Calculated properties

SiClI₃* → SiI₃* + Cl* on the Mo/Si-terminated (110) surface of tetragonal MoSi₂ by rev-vdW-DF2 (remark: this method missed its lab check) -> activation energy (E_a) relative to the adsorbed reactant state 0.53 eV, transition-state energy referenced to the vapour-phase reactant -2.62 eV